- monoclinic HfO2, Fe dopant on a Hf site, charge 0, spin 2, about C1 symmetry, nucleus: O with 3 Hf at 2.09 to 2.19 Å and 1 Fe at 2.26 Å, 2.26 Å from the atom with the most spin: hybrid DFT (HSE06) (remark: the ground state is unsure) isotropic ¹⁷O hyperfine coupling a -10.7 MHz, axial ¹⁷O hyperfine coupling b (A∥ = a + 2b) -3.04 MHz, quadrupole coupling eQVzz/h of ¹⁷O -1.26 MHz, field-gradient asymmetry η 0.26, net spin on the atom (in its Voronoi cell) 0.061 electrons, net s spin on the atom (in its PAW sphere) 0.005 electrons
- polar orthorhombic (Pca21) Hf0.5Zr0.5O2 with Ca on 3.12% of the cation sites and compensating vacancies on 1.56% of the O sites, Zr16Hf15CaO63 SQS (one configuration), (001) film strained biaxially by -1%, collective polarization reversal, o-t-o path: DFT-LDA (remark: the same calculation in r2SCAN+rVV10 missed its lab check; real films switch at far lower fields) intrinsic coercive field from the path's steepest slope (forward) 9.7 MV/cm, intrinsic coercive field from the path's steepest slope (backward) 7.9 MV/cm
- gas-phase reaction SbH3 + HF → SbH2F + H2: transition-state theory on ωB97M(2)//PBE0-D3(BJ) (remark: not checked against measurements; the barrier from the reactants' complex may be much higher) log10 of the rate per molecule in s⁻¹ under 100 Pa of the co-reactant (200 °C) -12.7, log10 of the rate per molecule in s⁻¹ under 100 Pa of the co-reactant (300 °C) -9.8, log10 of the rate per molecule in s⁻¹ under 100 Pa of the co-reactant (400 °C) -7.7
- B (interstitial) at the (111) Al3Sc // (0001) Ru coincidence interface, Γ = 1/0.87 atoms/nm², 3:13 interface supercell, twisted by 16.1°, Ru lattice strained 2.7% and 2.7%: DFT (PBEsol) (remark: the same calculation in r2SCAN missed its lab check; an idealized interface, with no sites tried inside the Ru; the conductor would break within itself first) Rice-Wang change in the work of separation per solute atom (negative if embrittling) (solute on the Ru fracture surface) -0.45 eV
- interstitial hydrogen in amorphous indium gallium zinc oxide (In:Ga:Zn = 1:3:6), 154-atom cell, configuration 7, Fermi energy at the conduction band edge, ½H2 reference: HISS (remark: a learned potential made the glass; the activation energy is too high, to judge by measurements) lowest formation energy plus long-range migration barrier (charge +1) 1.13 eV
- Rh(111) with adsorbed RhCl3: optB88-vdW//rev-vdW-DF2 (remark: the same calculation in rev-vdW-DF2 missed its lab check; some starts fell apart, so it may be short-lived) adsorption energy (negative if bound) -4.88 eV, formation energy (against Rh(s), HCl(g) and H2(g)) -2.44 eV
- lone Ru adatom at a step of Ir(100) whose edge runs along a close-packed row: DFT (PBEsol) (remark: the same calculation in r2SCAN+rVV10 missed its lab check on barriers; functionals disagree on its spin) hopping barrier on the upper terrace 1.107 eV, hopping barrier along the step's foot 1.117 eV, barrier for descending the step by a hop, from its upper edge 1.595 eV, Ehrlich-Schwoebel barrier by a hop (descent saddle less terrace saddle) 0.518 eV, barrier for descending the step by exchange, from its upper edge 1.297 eV, Ehrlich-Schwoebel barrier by exchange (descent saddle less terrace saddle) 0.221 eV
- the gas-phase oxidative addition Rh(acac)(cod) + HCl → RhH(acac)(cod)Cl, acac: acetylacetonate, cod: 1,5-cyclooctadiene: transition-state theory with Eckart tunneling on ωB97M-V//ωB97X-D3(BJ) (remark: this method missed its lab check on rates; may be far slower at low pressure) log10 of the reaction probability per collision (100 °C, high-pressure limit) -12.7, log10 of the reaction probability per collision (200 °C, high-pressure limit) -10.9, log10 of the reaction probability per collision (300 °C, high-pressure limit) -9.7, log10 of the reaction probability per collision (400 °C, high-pressure limit) -8.8
- wurtzite Al0.67Sc0.33N with La on 8.33% of the cation sites, (0001) film at -1% biaxial strain, one quasi-random Al28Sc16La4N48 cell, uniform polarization reversal through the layered hexagonal structure: r2SCAN+rVV10 mean travel of the anions relative to the cations 1.128 Å, effective charge of an anion over its travel -2.96 e
- gaseous SbF2⁺, singlet, cation of: antimony difluoride: ωB97X-D3(BJ) zero-point energy 0.107 eV
- amorphous mixed oxide of indium, gallium and zinc in the atomic proportions 1:3:2, hydroxyl's H at interstitial H (charge -1; with two electrons trapped on metals): HSE06 on r2SCAN geometries (remark: such values missed their lab check, which had only other elements; a learned potential made the glass; some sites may ionize in a larger cell; some sites include a lasting rearrangement of the glass; most sites are probably less stable than at charge +1) size of the quadrupole coupling C_Q of ²H (mean over 21 sites) 0.238 MHz, size of the quadrupole coupling C_Q of ²H (lowest of 21 sites) 0.105 MHz, size of the quadrupole coupling C_Q of ²H (highest of 21 sites) 0.303 MHz, scatter (1σ) of the size of the quadrupole coupling C_Q of ²H (over 21 sites) 0.052 MHz, size of the quadrupole coupling C_Q of ²H (mean over the 7 sites where its O is bonded to 1 Ga and 1 Zn) 0.268 MHz, size of the quadrupole coupling C_Q of ²H (mean over the 3 sites where its O is bonded to 1 In, 1 Ga and 1 Zn) 0.194 MHz
- the gas-phase reaction [GaMe2(OtBu)]2 → 2 GaMe2(OtBu): ωB97M-V//PBE0-D3(BJ) (remark: not checked against measurements) dissociation enthalpy at 298 K 204.1 kJ/mol, Gibbs energy of reaction at 298 K and 1 bar 133 kJ/mol, Gibbs energy of reaction at 500 K and 1 bar 87 kJ/mol, Gibbs energy of reaction at 700 K and 1 bar 42 kJ/mol
- Hf(OEt)4 adsorbed on Si0.5Ge0.5(100)-(2×1), with one H on each dimer atom, coverage 0.41 per nm², intact: r2SCAN+rVV10 (remark: one random arrangement of the alloy; at best metastable, as a reacted form is lower in r2SCAN+rVV10) net Bader charge on the adsorbate -0.04 e, vacuum level shift on adsorption -0.26 eV
- OH/4H-SiC(0001) (one OH on every first-layer Si), tricarbonyl(trimethylenemethane)ruthenium adsorbed, slab cell with a surface area of 0.98 nm²: r2SCAN+rVV10 (remark: on the hexagonally stacked one of this polytype's two terraces) shortest distance from the molecule's O to the surface's H 2.35 Å, net Bader charge of the adsorbed molecule 0.00 e
- an adlayer of PF3 on Mo/Si-terminated tetragonal MoSi2(110), 1.25 nm² cell: rev-vdW-DF2 work function (3.2 per nm²) 5.44 eV, mean Bader charge per adsorbate (3.2 per nm²) -0.20 e, work function (4.0 per nm²) 5.56 eV, mean Bader charge per adsorbate (4.0 per nm²) -0.19 e, work function (4.8 per nm²) 5.65 eV, mean Bader charge per adsorbate (4.8 per nm²) -0.18 e
- aqueous conversion of [Pb(NH3)(H2O)5]²⁺ (pentagonal pyramidal, singlet) to [Pb(NH3)(H2O)4]²⁺ (square pyramidal, singlet), reaction balanced with liquid water: ωB97M-V/SMD//B3LYP-D4 with 12 explicit outer waters and a learned potential's vibrations (remark: not checked against measurements; unsure by about 10 kJ/mol) standard Gibbs energy change at 25 °C 18.0 kJ/mol
- gaseous MoCl2(PMe3)⁺, cation of: dichloro(trimethylphosphine)molybdenum: ωB97M-V//ωB97X-D3(BJ) ground-state spin multiplicity 4
- post-reaction complex for the gas-phase ligand metathesis AlF3 + SiH2Cl2 → AlClF2 + SiH2ClF, singlet spin state: r2SCAN-D4//ωB97X-D3(BJ) (remark: not checked against measurements) enthalpy at 298 K relative to the separated reactants -93.2 kJ/mol
- Al(CH3CH(CH2)CH3)Cl2 adsorbed on Al/Ir-terminated IrAl(110): detailed balance with unit sticking on optB88-vdW//rev-vdW-DF2 (remark: the same calculation in rev-vdW-DF2 missed its lab check on binding energies) log10 of the desorption rate constant in s⁻¹ (200 °C) -4.7, log10 of the desorption rate constant in s⁻¹ (300 °C) -0.7, log10 of the desorption rate constant in s⁻¹ (400 °C) 2.0
- an N dangling bond (backed by two Si) near the interface of nitrided SiO2 on Si(110), 0.2 Å into the Si from interface 2, Fermi level at the VBM of Si, against H2 molecules: DFT (r2SCAN) (remark: one site in one model; the defect moves or rebonds away from this site; not checked against measurements) formation energy from the H-passivated site (charge +1) 0.68 eV, formation energy from the H-passivated site (charge 0) 1.01 eV
- one Sn atom on free-standing graphene with a six-atom hole (one ring) whose 6 rim atoms each carry one F: rev-vdW-DF2 on r2SCAN+rVV10 geometries (remark: the same calculation in r2SCAN+rVV10 missed its lab check; a lower state that displaces an atom of the sheet isn't counted) binding energy (at its deepest site, against the free atom, positive if bound) 0.61 eV, energy relative to an adatom on the pristine sheet (at its deepest site) -0.14 eV
- Zn(iPr)2 adsorbed on bare Cu(111), not dissociated, surface concentration 0.67E14 cm-2: r2SCAN+rVV10 (remark: at best metastable, as a reacted form is lower in r2SCAN+rVV10) deformation energy of the surface 0.10 eV, deformation energy of the adsorbate 0.79 eV, interaction energy of the deformed adsorbate and surface -2.37 eV, nonlocal dispersion term of the adsorption energy -0.68 eV
- O in place of N at the 180° domain wall on (10-10) in wurtzite AlN, the zigzag inversion boundary IDB*, at -2% biaxial strain across the polar axis, charge +1, one defect per 92 Å² of wall: r2SCAN+rVV10 shortest bond of O (at its best place at the wall) 1.89 Å, Bader charge of O (at its best place at the wall) -1.79 e, shortest bond of O (in its preferred domain) 1.92 Å, Bader charge of O (in its preferred domain) -1.80 e
- one Sr atom on free-standing monolayer 1T-SnS2 with one S vacancy in the upper face, at the transition state for passing through: r2SCAN+rVV10 (remark: the highest hop lies on one face, not in the crossing) height above the sheet's mid-plane -3.41 Å, Bader charge of Sr 1.57 e, Hirshfeld moment of Sr 0.00 μB, net spin moment 0 μB, shortest Sr-S distance 2.73 Å, deformation energy of the sheet 3.23 eV
- Ge–H bond cleavage by F⁻ in the germanium cluster model Ge(GeH3)2(OH)–H in aqueous solution, 3 additional explicit water molecules, 1 M etchant, direct pathway without adduct formation: B3LYP-D4/C-PCM (remark: this method missed its lab check; rough, as its top isn't a saddle; ωB97M-V's barriers for Ge and SiGe are far above those from measured etch rates) Gibbs energy rise at 25 °C (between the two points that set ωB97M-V's barrier) 159.3 kJ/mol
- metathesis reaction MoO2Br2 + Si2H6 → MoH(O)2Br + SiH3SiH2Br in the gas phase: ωB97X-D3(BJ) Mo-H distance (new bond in the first product) 1.70 Å, Mo-H Mayer bond order (new bond in the first product) 0.93, Hirshfeld charge on the Mo in the first product 0.83 e, Si-Br distance (new bond in the second product) 2.23 Å, Si-Br Mayer bond order (new bond in the second product) 1.11, Hirshfeld charge on the Si at the reaction site in the second product 0.22 e
- gaseous GeCl3(NMe2)⁻, doublet, anion of: trichloro(dimethylamino)germane: ωB97X-D3(BJ) highest Hirshfeld spin population on one Cl atom 0.22, Hirshfeld spin population on the dimethylamido ligand 0.07
- gaseous ScCp2(tBu): PBE0-D3(BJ) dipole moment 1.19 D, HOMO energy -5.43 eV, calculated HOMO-LUMO gap 4.19 eV, zero-point energy 758.1 kJ/mol, standard entropy at 298 K 511 J/(mol K), harmonic wavenumber of the strongest infrared band 2962 cm-1
- Ga-substituted Si3Ge (P-4m2, 1.04% of Si atoms replaced, dopant density 3.8×10²⁰ cm⁻³), ordered alloy, periodic array of neutral dopants, site beside 2 Si and 2 Ge, at the undoped r2SCAN lattice, site symmetry mm2, no spin-orbit coupling: DFT (r2SCAN) (remark: not checked against measurements; another form is close in energy, and other methods may prefer it) Fermi level below the valence band edge (undoped host with as many holes in jellium) 0.187 eV
- an adatom of I on free-standing monolayer 2H-WS2: rev-vdW-DF2 (remark: not checked against measurements) formation energy when neutral (from solid I) 0.90 eV
- GeSi3 (P-4m2), K dopant on a Ge site, chemically ordered alloy, elemental reservoirs (Δμi = 0 for all species): hybrid DFT (HSE06) (remark: not checked against measurements) formation energy with Fermi level in mid gap 4.96 eV, most stable charge with Fermi level in mid gap 0.00 e, formation energy with Fermi level at valence band top (charge +1) 4.56 eV, formation energy with Fermi level at valence band top (charge 0) 4.96 eV, formation energy with Fermi level at valence band top (charge -1) 5.53 eV
- the aqueous oxidation of the Si-Si bond of Si(OH)F-Si on an edge of a ten-atom cage cut from silicon and capped with H, as on a (100) face (a cluster model of silicon) by HO2⁻, 3 further explicit waters, etchant at 1 mol/L, multistep oxidation: r2SCAN-D4/SMD//B3LYP-D4 (remark: this method missed its lab check) Gibbs energy of the reactant complex relative to the separated reactants (25 °C) -28.4 kJ/mol, Gibbs energy of the intermediate relative to the separated reactants (adduct, 25 °C) -28.8 kJ/mol, Gibbs energy of the second transition state relative to the separated reactants (Si-O forms, Si-Si breaks, O-O breaks and H transfer, 25 °C) -41.5 kJ/mol, Gibbs energy of the product complex relative to the separated reactants (25 °C) -533.0 kJ/mol